compound, case, functional, remark, result
a-GaZnO (Ga:Zn = 2:1), "Ga atom (bonded to 5 O; 3.56 Å from the defect) at an O vacancy (charge +2; the missing O was bonded to 2 Ga and 2 Zn; nearest metals Ga at 2.1 Å, Zn at 2.2 Å, Ga at 2.4 Å, Ga at 3.5 Å and Zn at 3.5 Å)", LAK on r²SCAN geometries, such values missed their lab check; a learned potential made the glass; includes a lasting rearrangement of the glass, C_Q (e²qQ/h) of ⁷¹Ga -4.9 MHz
a-InGaZnO (In:Ga:Zn = 1:2:1), "Ga atom (neighbours O at 1.86, 1.89, 1.98 and 2.07 Å; H at 1.65 Å; nearest metal Zn at 3.01 Å; 1.65 Å from the defect) at an O vacancy with one H 3.3 Å away (charge -1; as H on metal; the missing O was bonded to 2 Ga and 1 Zn; the metals nearest to the vacant site are In at 1.5 Å, Ga at 1.8 Å, Zn at 2.1 Å, In at 3.2 Å and Ga at 3.3 Å)", LAK on r²SCAN geometries, "such values missed their lab check; a learned potential made the glass; metals trap two of the electrons, and in HSE06 such forms are almost never as stable as charge +1", C_Q (e²qQ/h) of ⁷¹Ga -19.8 MHz; quadrupolar asymmetry parameter ηQ 0.61
amorphous In-Ga oxide (In:Ga = 1:5), "Ga atom (bonded to 5 O at 1.83 to 2.26 Å), defect-free, quenched sample 6", DFT (r2SCAN), such values missed their lab check; a learned potential made the glass, C_Q (e²qQ/h) of ⁷¹Ga 23.5 MHz; quadrupolar asymmetry parameter ηQ 0.57
a-InGaO (In:Ga = 1:1), "Ga atom (bonded to 4 O; 3.70 Å from the defect) at interstitial H (charge -1; as a hydroxyl; nearest metals Ga at 2.4 Å, In at 2.5 Å, In at 2.6 Å, Ga at 3.1 Å and In at 3.2 Å)", DFT (r2SCAN), "such values missed their lab check; a learned potential made the glass; metals trap two of the electrons, and in HSE06 such forms are almost never as stable as charge +1; includes a lasting rearrangement of the glass", C_Q (e²qQ/h) of ⁷¹Ga 16.4 MHz; quadrupolar asymmetry parameter ηQ 0.83
amorphous In-Ga-Zn oxide (In:Ga:Zn = 5:1:6), "Ga atom (bonded to 4 O; 3.93 Å from the defect) at an O vacancy (charge +2; the missing O was bonded to 1 In and 3 Zn; nearest metals Zn at 2.2 Å, In at 2.3 Å, Zn at 2.3 Å, Zn at 2.9 Å and Zn at 3.7 Å)", LAK on r²SCAN geometries, such values missed their lab check; a learned potential made the glass; includes a lasting rearrangement of the glass, C_Q (e²qQ/h) of ⁷¹Ga -16.7 MHz
amorphous In-Ga-Zn oxide (In:Ga:Zn = 1:4:1), "Ga atom (bonded to 4 O; 3.28 Å from the defect) at an O vacancy (charge 0; the missing O was bonded to 1 In and 2 Ga; nearest metals Ga at 1.8 Å, In at 1.8 Å, Ga at 2.6 Å, Ga at 3.3 Å and Ga at 3.3 Å)", DFT (r2SCAN), such values missed their lab check; a learned potential made the glass, C_Q (e²qQ/h) of ⁷¹Ga 9.7 MHz; quadrupolar asymmetry parameter ηQ 0.75
a-GaZnO (Ga:Zn = 5:1), "Ga atom (bonded to 4 O; 2.87 Å from the defect) at interstitial H (charge -1; as H on metal; nearest metals Ga at 1.6 Å, Zn at 2.2 Å, Zn at 2.8 Å, Ga at 2.9 Å and Ga at 3.0 Å)", DFT (r2SCAN), such values missed their lab check; a learned potential made the glass; usually not the lowest form at this charge, C_Q (e²qQ/h) of ⁷¹Ga 25.1 MHz; quadrupolar asymmetry parameter ηQ 0.22
a-InGaO (In:Ga = 2:1), "Ga atom (bonded to 4 O at 1.82 to 1.94 Å) (the higher in coupling of 2 such), quenched, defect-free, sample ID 5", DFT (r2SCAN), such values missed their lab check; a learned potential made the glass, C_Q (e²qQ/h) of ⁷¹Ga 26.8 MHz; quadrupolar asymmetry parameter ηQ 0.72
a-GaZnO (Ga:Zn = 1:1), "Ga atom (bonded to 4 O; 3.61 Å from the defect) at an O vacancy (charge +2; the missing O was bonded to 2 Ga and 1 Zn; nearest metals Ga at 2.0 Å, Ga at 2.1 Å, Zn at 2.5 Å, Ga at 3.3 Å and Ga at 3.4 Å)", DFT (r2SCAN), such values missed their lab check; a learned potential made the glass, C_Q (e²qQ/h) of ⁷¹Ga 22.3 MHz; quadrupolar asymmetry parameter ηQ 0.58
a-InGaO (In:Ga = 1:2), "Ga atom (bonded to 5 O at 1.82 to 2.16 Å), quenched, defect-free, sample ID 8", HSE06 on r²SCAN geometries, such values missed their lab check; a learned potential made the glass, C_Q (e²qQ/h) of ⁷¹Ga -28.1 MHz
am-Ga2O3, "Ga atom (bonded to 4 O at 1.80 to 1.89 Å) (the lower in coupling of 2 such), quenched, defect-free, sample ID 7", HSE06 on r²SCAN geometries, such values missed their lab check; a learned potential made the glass, C_Q (e²qQ/h) of ⁷¹Ga -17.9 MHz
a-InGaZnO (In:Ga:Zn = 2:3:1), "Ga atom (neighbours O at 1.83, 1.91, 1.92 and 1.99 Å; H at 1.76 Å; nearest metal Ga at 2.93 Å; 1.76 Å from the defect) at an O vacancy holding one H (charge -1; as H on metal; the missing O was bonded to 1 In, 2 Ga and 1 Zn; nearest metals Zn at 1.6 Å, Ga at 2.0 Å, Ga at 2.1 Å, In at 2.5 Å and Ga at 2.9 Å)", HSE06 on r²SCAN geometries, "such values missed their lab check; a learned potential made the glass; it may ionize in a larger cell; metals trap two of the electrons, and in HSE06 such forms are almost never as stable as charge +1", C_Q (e²qQ/h) of ⁷¹Ga -17.6 MHz; quadrupolar asymmetry parameter ηQ 0.74
a-InGaZnO (In:Ga:Zn = 2:1:2), "Ga atom (bonded to 4 O; 2.35 Å from the defect) at an O vacancy holding two H (charge +2; as one H on metal and a hydroxyl; the missing O was bonded to 1 In, 1 Ga and 1 Zn; nearest metals Ga at 1.7 Å, In at 2.3 Å, Zn at 2.4 Å, In at 3.3 Å and Zn at 3.4 Å)", LAK on r²SCAN geometries, such values missed their lab check; a learned potential made the glass, C_Q (e²qQ/h) of ⁷¹Ga 29.1 MHz
amorphous InGaZnO4 of low density (5.53 g/cm³), "Ga atom (bonded to 4 O; 3.24 Å from the defect) at interstitial H (charge -1; as H on metal; nearest metals Ga at 1.5 Å, Ga at 2.7 Å, Ga at 2.8 Å, Ga at 3.2 Å and Zn at 3.3 Å)", LAK on r²SCAN geometries, such values missed their lab check; a learned potential made the glass; usually not the lowest form at this charge; includes a lasting rearrangement of the glass, C_Q (e²qQ/h) of ⁷¹Ga 16.8 MHz
amorphous In-Ga oxide (In:Ga = 3:1), "Ga atom (bonded to 5 O; 3.44 Å from the defect) at interstitial H (charge -1; as a hydroxyl; nearest metals Ga at 2.3 Å, Ga at 2.4 Å, In at 2.8 Å, In at 3.0 Å and In at 3.1 Å)", DFT (r2SCAN), "such values missed their lab check; a learned potential made the glass; it may ionize in a larger cell; metals trap two of the electrons, and in HSE06 such forms are almost never as stable as charge +1", C_Q (e²qQ/h) of ⁷¹Ga 10.9 MHz; quadrupolar asymmetry parameter ηQ 0.44
amorphous In-Ga-Zn oxide (In:Ga:Zn = 3:2:1), "Ga atom (neighbours O at 1.82, 1.82 and 1.86 Å; H at 1.58 Å; nearest metal In at 2.90 Å; 1.58 Å from the defect) at an O vacancy holding two H (charge 0; as two H on metals; the missing O was bonded to 2 In and 1 Ga; nearest metals Ga at 2.0 Å, In at 2.0 Å, In at 2.2 Å, Ga at 3.2 Å and Ga at 3.4 Å)", DFT (r2SCAN), such values missed their lab check; a learned potential made the glass, C_Q (e²qQ/h) of ⁷¹Ga -4.6 MHz; quadrupolar asymmetry parameter ηQ 0.54
amorphous Ga-Zn oxide (Ga:Zn = 1:2), "Ga atom (bonded to 4 O; 3.77 Å from the defect) at interstitial H (charge +1; as a hydroxyl; nearest metals Zn at 2.4 Å, Zn at 2.5 Å, Zn at 2.6 Å, Zn at 3.2 Å and Zn at 3.2 Å)", HSE06 on r²SCAN geometries, such values missed their lab check; a learned potential made the glass, C_Q (e²qQ/h) of ⁷¹Ga -13.3 MHz
a-InGaZnO (In:Ga:Zn = 1:3:2), "Ga atom (bonded to 5 O; 2.88 Å from the defect) at interstitial H (charge +1; as a hydroxyl; nearest metals Zn at 2.3 Å, Ga at 2.3 Å, Zn at 2.8 Å, Ga at 2.9 Å and Ga at 3.0 Å)", HSE06 on r²SCAN geometries, such values missed their lab check; a learned potential made the glass; includes a lasting rearrangement of the glass, C_Q (e²qQ/h) of ⁷¹Ga -12.9 MHz
a-InGaZnO (In:Ga:Zn = 3:1:1), "Ga atom (bonded to 4 O; 2.57 Å from the defect) at interstitial H (charge +1; as a hydroxyl; nearest metals In at 2.5 Å, Ga at 2.6 Å, In at 2.7 Å, In at 2.7 Å and In at 2.7 Å)", HSE06 on r²SCAN geometries, such values missed their lab check; a learned potential made the glass, C_Q (e²qQ/h) of ⁷¹Ga -10.9 MHz